Task: estimate the ωB97M-V//ωB97X-D3(BJ) result for the gas-phase protolysis Ir(EtCp)(CO)2 + HI → IrI(CO)2 + EtCpH (EtCpH: 1-ethylcyclopentadiene).
Answer: quantum tunnelling correction factor at 100 °C from the Eckart model for the highest transition state 1.7, quantum tunnelling correction factor at 200 °C from the Eckart model for the highest transition state 1.4, quantum tunnelling correction factor at 300 °C from the Eckart model for the highest transition state 1.3 and quantum tunnelling correction factor at 400 °C from the Eckart model for the highest transition state 1.2

Task: estimate the ωB97M-V//ωB97X-D3(BJ) result for the vapor-phase reaction of the amidinate Rh(Me-amd)(CO)2 with HI yielding RhH(Me-amd)I(CO)2 (Me-amd: N,N'-dimethylacetamidinate).
Answer: quantum tunnelling correction factor at 100 °C from the Eckart model for the highest transition state 1, quantum tunnelling correction factor at 200 °C from the Eckart model for the highest transition state 1, quantum tunnelling correction factor at 300 °C from the Eckart model for the highest transition state 1 and quantum tunnelling correction factor at 400 °C from the Eckart model for the highest transition state 1

Q: What does ωB97M-V//ωB97X-D3(BJ) give for the exchange reaction WBr5(g) + GeH4(g) → WHBr4(g) + GeH3Br(g)?
A: The quantum tunnelling correction factor at 100 °C from the Eckart model for the highest transition state is 1, the quantum tunnelling correction factor at 200 °C from the Eckart model for the highest transition state is 1, the quantum tunnelling correction factor at 300 °C from the Eckart model for the highest transition state is 1 and the quantum tunnelling correction factor at 400 °C from the Eckart model for the highest transition state is 1.

Q: What does ωB97M-V//ωB97X-D3(BJ) give for gas-phase oxidative addition of CH3CH2I at the rhodium complex Rh(acac)(cod) to form Rh(C2H5)(acac)(cod)I (acac: acetylacetonate, cod: 1,5-cyclooctadiene)?
A: The quantum tunnelling correction factor at 100 °C from the Eckart model for the highest transition state is 1.1, the quantum tunnelling correction factor at 200 °C from the Eckart model for the highest transition state is 1.1, the quantum tunnelling correction factor at 300 °C from the Eckart model for the highest transition state is 1 and the quantum tunnelling correction factor at 400 °C from the Eckart model for the highest transition state is 1.

Task: estimate the ωB97M-V//ωB97X-D3(BJ) result for the protolysis reaction ZrCl4(g) + HN(CH3)2(g) → Zr(N(CH3)2)Cl3(g) + HCl(g).
Answer: quantum tunnelling correction factor at 100 °C from the Eckart model for the highest transition state 0.93, quantum tunnelling correction factor at 200 °C from the Eckart model for the highest transition state 0.94, quantum tunnelling correction factor at 300 °C from the Eckart model for the highest transition state 0.95 and quantum tunnelling correction factor at 400 °C from the Eckart model for the highest transition state 0.96

Task: estimate the ωB97M-V//ωB97X-D3(BJ) result for the gas-phase protolysis Rh(EtCp)(cod) + HCl → Rh(cod)Cl + EtCpH (EtCpH: 1-ethylcyclopentadiene, cod: 1,5-cyclooctadiene).
Answer: quantum tunnelling correction factor at 100 °C from the Eckart model for the highest transition state 1, quantum tunnelling correction factor at 200 °C from the Eckart model for the highest transition state 1, quantum tunnelling correction factor at 300 °C from the Eckart model for the highest transition state 1 and quantum tunnelling correction factor at 400 °C from the Eckart model for the highest transition state 1

Q: What does ωB97M-V//ωB97X-D3(BJ) give for the vapor-phase reaction of the amidinate Ir(Me-amd)(CO)2 with CH3OH yielding IrH(Me-amd)(CH3O)(CO)2 (Me-amd: N,N'-dimethylacetamidinate)?
A: The quantum tunnelling correction factor at 100 °C from the Eckart model for the highest transition state is 4.3, the quantum tunnelling correction factor at 200 °C from the Eckart model for the highest transition state is 2.3, the quantum tunnelling correction factor at 300 °C from the Eckart model for the highest transition state is 1.7 and the quantum tunnelling correction factor at 400 °C from the Eckart model for the highest transition state is 1.5.

Q: What does ωB97M-V//ωB97X-D3(BJ) give for the gas-phase formation of SnCl2I2 and HCl from SnCl3I and HI by protonolysis?
A: The quantum tunnelling correction factor at 100 °C from the Eckart model for the highest transition state is 1.4, the quantum tunnelling correction factor at 200 °C from the Eckart model for the highest transition state is 1.2, the quantum tunnelling correction factor at 300 °C from the Eckart model for the highest transition state is 1.1 and the quantum tunnelling correction factor at 400 °C from the Eckart model for the highest transition state is 1.1.

Q: What does ωB97M-V//ωB97X-D3(BJ) give for the gas-phase ligand exchange MoH2Cp2 + Al(N(CH3)2)3 → MoH(N(CH3)2)Cp2 + AlH(N(CH3)2)2?
A: The quantum tunnelling correction factor at 100 °C from the Eckart model for the highest transition state is 1, the quantum tunnelling correction factor at 200 °C from the Eckart model for the highest transition state is 1, the quantum tunnelling correction factor at 300 °C from the Eckart model for the highest transition state is 1 and the quantum tunnelling correction factor at 400 °C from the Eckart model for the highest transition state is 1.

Q: What does ωB97M-V//ωB97X-D3(BJ) give for the gas-phase oxidative addition Pt(CH2CHCH2)2 + CH4 → PtH(CH2CHCH2)2(CH3)?
A: The quantum tunnelling correction factor at 100 °C from the Eckart model for the highest transition state is 1.7, the quantum tunnelling correction factor at 200 °C from the Eckart model for the highest transition state is 1.4, the quantum tunnelling correction factor at 300 °C from the Eckart model for the highest transition state is 1.2 and the quantum tunnelling correction factor at 400 °C from the Eckart model for the highest transition state is 1.2.

Task: estimate the ωB97M-V//ωB97X-D3(BJ) result for the exchange reaction MoBr4(g) + SiH2Cl2(g) → MoHBr3(g) + SiHBrCl2(g).
Answer: quantum tunnelling correction factor at 100 °C from the Eckart model for the highest transition state 1, quantum tunnelling correction factor at 200 °C from the Eckart model for the highest transition state 1, quantum tunnelling correction factor at 300 °C from the Eckart model for the highest transition state 1 and quantum tunnelling correction factor at 400 °C from the Eckart model for the highest transition state 1

Task: estimate the ωB97M-V//ωB97X-D3(BJ) result for the gas-phase silylation NbH3Cp2 + SiH4 → NbH2(SiH3)Cp2 + H2.
Answer: quantum tunnelling correction factor at 100 °C from the Eckart model for the highest transition state 4, quantum tunnelling correction factor at 200 °C from the Eckart model for the highest transition state 2.1, quantum tunnelling correction factor at 300 °C from the Eckart model for the highest transition state 1.6 and quantum tunnelling correction factor at 400 °C from the Eckart model for the highest transition state 1.4

Q: What does ωB97M-V//ωB97X-D3(BJ) give for the gas-phase ligand exchange SiHCl3 + BBr3 → SiHBrCl2 + BBr2Cl?
A: The quantum tunnelling correction factor at 100 °C from the Eckart model for the highest transition state is 1, the quantum tunnelling correction factor at 200 °C from the Eckart model for the highest transition state is 1, the quantum tunnelling correction factor at 300 °C from the Eckart model for the highest transition state is 1 and the quantum tunnelling correction factor at 400 °C from the Eckart model for the highest transition state is 1.

Q: What does ωB97M-V//ωB97X-D3(BJ) give for the gas-phase formation of Nb(OH)2Cl3 and HCl from Nb(OH)Cl4 and H2O by protonolysis?
A: The quantum tunnelling correction factor at 100 °C from the Eckart model for the highest transition state is 1.2, the quantum tunnelling correction factor at 200 °C from the Eckart model for the highest transition state is 1.1, the quantum tunnelling correction factor at 300 °C from the Eckart model for the highest transition state is 1.1 and the quantum tunnelling correction factor at 400 °C from the Eckart model for the highest transition state is 1.1.

Task: estimate the ωB97M-V//ωB97X-D3(BJ) result for the exchange reaction CrO2Cl2(g) + SiH2I2(g) → CrO2ClI(g) + SiH2ClI(g).
Answer: quantum tunnelling correction factor at 100 °C from the Eckart model for the highest transition state 1, quantum tunnelling correction factor at 200 °C from the Eckart model for the highest transition state 1, quantum tunnelling correction factor at 300 °C from the Eckart model for the highest transition state 1 and quantum tunnelling correction factor at 400 °C from the Eckart model for the highest transition state 1

Q: What does ωB97M-V//ωB97X-D3(BJ) give for the gas-phase formation of Mo(CH3O)I3 and HI from MoI4 and CH3OH by protonolysis?
A: The quantum tunnelling correction factor at 100 °C from the Eckart model for the highest transition state is 1.5, the quantum tunnelling correction factor at 200 °C from the Eckart model for the highest transition state is 1.3, the quantum tunnelling correction factor at 300 °C from the Eckart model for the highest transition state is 1.2 and the quantum tunnelling correction factor at 400 °C from the Eckart model for the highest transition state is 1.2.